Calculated properties

Crystal; Space group; Functional; Remark; Heat of formation [eV/atom]; lab value
Rb2HfF6; P-3m1; r2SCAN-L; -; -3.59; -
CaY3Pt4Cd2; C2; PET-OMAD-S (machine-learned potential); -; -0.92; -
CaGaPO; P3m1; MACE-MPA-0 (machine-learned potential); -; -1.67; -
Fe2P-type Pt2Ge; P-62m; AM05; doubtful: it includes the strain energy of another functional's geometry; -0.33; -
W2MoS3Se3; Cm; HSE06+D3(BJ); doubtful: it includes the strain energy of another functional's geometry; -0.83; -
AgRh3Cu6; Pm; PET-OMat-S (machine-learned potential); -; 0.11; -
Pb3Mg3Se5Te; P3m1; HSE06 hybrid DFT; -; -0.83; -
In2GaAsBi2; I-4m2; r2SCAN+SOC; -; -0.12; -
Ca2Cu3Si; R-3m; HSE06 hybrid DFT; -; -0.17; -
CaHfAu2; P4/mmm; r2SCAN meta-GGA; -; -0.63; -
CsAgO2; C2/c; TM; -; -0.71; -
Hf2N2Se; P-3m1; r2SCAN meta-GGA; -; -1.88; -
Ga3Al2Bi2Sb3; C2; DFT (PBEsol); -; -0.03; -
MgBi2O6; C2/m; WC; doubtful: it includes the strain energy of another functional's geometry; -1.02; -
Hf3Se2S3Te; P1; r2SCAN+D3(BJ); -; -1.62; -
W2TiSe4Te2; P3m1; r2SCAN meta-GGA; doubtful: it includes the strain energy of another functional's geometry; -0.56; -
Nb6MoZn; I4/mmm; HSE06 hybrid DFT; -; 0.02; -
In3Ga2PAs4; Imm2; r2SCAN meta-GGA; -; -0.40; -
Mg6Ga3SiGe2; C2; HSE06 hybrid DFT; -; -0.15; -
In6P5Sb; P3m1; r2SCAN meta-GGA; -; -0.31; -
ScIrRhGa; F-43m; MACE-MPA-0 (machine-learned potential); -; -0.88; -
LaScIr; P4/nmm; HSE06 hybrid DFT; -; -0.77; -
PtCo3Al4; P4/mmm; r2SCAN meta-GGA; -; -0.64; -
Al4PAs2Sb; I-4; r2SCAN meta-GGA; -; -0.54; -
YPtGe; P6_3mc; rev-vdW-DF2; -; -1.07; -
Bi3S3Se2; I4/mmm; DFT-LDA; doubtful: it includes the strain energy of another functional's geometry; -0.11; -
ordered Mg0.5Cd0.5Se; P-4m2; r2SCAN meta-GGA; -; -1.11; -
B2 LuZn; Pm-3m; r2SCAN meta-GGA; -; -0.39; -
GaInS3; Cmc2_1; HSE06+D3(BJ); -; -0.87; -
Nb6NiPt; Pm-3; r2SCAN meta-GGA; -; -0.27; -
CsGeSbI6; P312; DFT (PBEsol); -; -0.80; -
Mg3N2; P6_3/mmc; r2SCAN+D3(BJ); -; -0.91; Mg3N2 (Ia-3): formation enthalpy -0.95488 eV/atom (298 K)